First-principles data

| Compound | Case | Method | Remark | Result |
|---|---|---|---|---|
| gallium-doped wurtzite AlN (66.7% of cation sites) | zero external stress, random alloy modelled by one Ga32Al16N48 SQS | HSE06 | - | static relative permittivity εr normal to c at constant strain 8.73; static dielectric tensor component ε33 at fixed strain 9.81 |
| magnesium-doped wurtzite BeO (25% of cation sites) | zero external stress, random alloy modelled by one Be36Mg12O48 SQS | r2SCAN+rVV10 | not checked against measurements | static relative permittivity εr normal to c at constant strain 7.47; static dielectric tensor component ε33 at fixed strain 9.39; optical dielectric constant normal to the c-axis 2.93; electronic contribution-only relative permittivity ε∞,33, 3 ∥ c 2.98 |